| Crystal | Space group | System | Theory | Result |
|---|---|---|---|---|
| ZnTe | F-43m, cubic | sheared by +3% between the [001] and [110] axes | r²SCAN | energy difference ΔE with respect to the unstrained lattice 2.761 meV atom⁻¹; stress in shear 1.010 GPa |
| MgCd4O5 | I4/m, tetragonal | ε_biax = +2% in the (100) plane | SevenNet-0 (machine-learned potential) | energy difference ΔE with respect to the unstrained lattice 5.109 meV atom⁻¹; average of the two in-plane principal stresses (tension taken as positive) 3.072 GPa |
| SrMg2Bi2 | I4/mmm, tetragonal | ε_biax = -2% in the (001) plane | PBEsol+D3 | energy difference ΔE with respect to the unstrained lattice 5.934 meV atom⁻¹; average of the two in-plane principal stresses (tension taken as positive) -1.692 GPa |
| AgCuCdSiTe4 | I-4, tetragonal | ε_biax = +1% in the (110) plane | mBEEF | energy difference ΔE with respect to the unstrained lattice 1.196 meV atom⁻¹; average of the two in-plane principal stresses (tension taken as positive) 0.817 GPa |
| PbCO2Cl | C2/m | -2% biaxial strain in the (010) plane | vdW-DF-C09 | energy difference ΔE with respect to the unstrained lattice 4.774 meV atom⁻¹; average of the two in-plane principal stresses (tension taken as positive) -2.481 GPa |
| HfTi3Si2C6 | P3m1, trigonal | ε_biax = +1.5% in the (0001) plane | LDA | energy difference ΔE with respect to the unstrained lattice 5.437 meV atom⁻¹; average of the two in-plane principal stresses (tension taken as positive) 4.772 GPa |
| Ca2AuO2Br | R-3m, rhombohedral | ε_biax = -1.5% in the (0001) plane | AM05 | energy difference ΔE with respect to the unstrained lattice 3.644 meV atom⁻¹; average of the two in-plane principal stresses (tension taken as positive) -1.891 GPa |
| CaBeF4 | I41/a | +3.6% shear strain between [110] and [001] | PET-OMat-S (machine-learned potential) | energy difference ΔE with respect to the unstrained lattice 1.837 meV atom⁻¹; stress in shear 1.445 GPa |
| Mg2SiO4 | P-3m1 | +2.4% uniaxial strain along [11-20] | r²SCAN | energy difference ΔE with respect to the unstrained lattice 2.503 meV atom⁻¹; uniaxial normal stress (compression negative) 3.121 GPa |
| InAlP2 | P3m1 | +3% biaxial strain in the (0001) plane, other dimensions held | PBEsol | energy difference ΔE with respect to the unstrained lattice 21.70 meV atom⁻¹; average of the two in-plane principal stresses (tension taken as positive) 4.791 GPa |
| SnGeSe4 | C2/m, monoclinic | ε_biax = -1.5% in the (100) plane | BEEF-vdW | energy difference ΔE with respect to the unstrained lattice 4.531 meV atom⁻¹; average of the two in-plane principal stresses (tension taken as positive) -1.794 GPa |
| Mg2HfO4 | C2/m, monoclinic | ε_biax = -1.5% in the (100) plane | PBEsol | energy difference ΔE with respect to the unstrained lattice 4.592 meV atom⁻¹; average of the two in-plane principal stresses (tension taken as positive) -3.860 GPa |
| MgAs2O6 | P-31m, trigonal | -2.4% uniaxial strain parallel to [11-20] | r²SCAN | energy difference ΔE with respect to the unstrained lattice 5.928 meV atom⁻¹; uniaxial normal stress (compression negative) -7.933 GPa |
| CaMg2N2 | P-3m1, trigonal | -0.75% uniaxial strain parallel to [0001] | BLYP | energy difference ΔE with respect to the unstrained lattice 0.398 meV atom⁻¹; uniaxial normal stress (compression negative) -1.121 GPa |
| ZnMoO4 | P2/c | -4.5% biaxial strain in the (100) plane, other dimensions held | PBEsol | energy difference ΔE with respect to the unstrained lattice 53.06 meV atom⁻¹; average of the two in-plane principal stresses (tension taken as positive) -19.30 GPa |
| AgCuAl2Te4 | I-4, tetragonal | ε_biax = +2% in the (100) plane | PET-OMAD-S (machine-learned potential) | energy difference ΔE with respect to the unstrained lattice 3.825 meV atom⁻¹; average of the two in-plane principal stresses (tension taken as positive) 1.056 GPa |
| SiC | Imm2, orthorhombic | ε_biax = +1.5% in the (001) plane | GFN1-xTB (tight binding) | energy difference ΔE with respect to the unstrained lattice 7.219 meV atom⁻¹; average of the two in-plane principal stresses (tension taken as positive) 6.272 GPa |
| NaBrF2 | P63/mmc | -1% uniaxial strain along [0001] | BEEF-vdW | energy difference ΔE with respect to the unstrained lattice 0.415 meV atom⁻¹; uniaxial normal stress (compression negative) -0.575 GPa |
| CsRbTe2 | Pmc21 | +2% biaxial strain in the (001) plane, other dimensions held | r²SCAN | energy difference ΔE with respect to the unstrained lattice 2.877 meV atom⁻¹; average of the two in-plane principal stresses (tension taken as positive) 0.499 GPa |
| FrKI2 | R-3m, rhombohedral | ε_biax = +3% in the (0001) plane | r²SCAN | energy difference ΔE with respect to the unstrained lattice 3.285 meV atom⁻¹; average of the two in-plane principal stresses (tension taken as positive) 0.325 GPa |
| MgCdGe2P3As | P1, triclinic | +3% uniaxial strain parallel to [010] | PBEsol | energy difference ΔE with respect to the unstrained lattice 4.097 meV atom⁻¹; uniaxial normal stress (compression negative) 1.993 GPa |
| Cs2MoO2S2 | C2/c, monoclinic | ε_biax = -2.4% in the (001) plane | MACE-MPA-0 (machine-learned potential) | energy difference ΔE with respect to the unstrained lattice 2.838 meV atom⁻¹; average of the two in-plane principal stresses (tension taken as positive) -0.661 GPa |
| TlTeS | P1, triclinic | +2.25% biaxial (001) strain at constant perpendicular cell length | PBEsol | energy difference ΔE with respect to the unstrained lattice 3.618 meV atom⁻¹; average of the two in-plane principal stresses (tension taken as positive) 0.840 GPa |
| Ba3CaSe4 | P4/mmm, tetragonal | uniaxial [110] strain of -4.5%, laterally clamped | PET-OMat-S (machine-learned potential) | energy difference ΔE with respect to the unstrained lattice 22.49 meV atom⁻¹; uniaxial normal stress (compression negative) -5.057 GPa |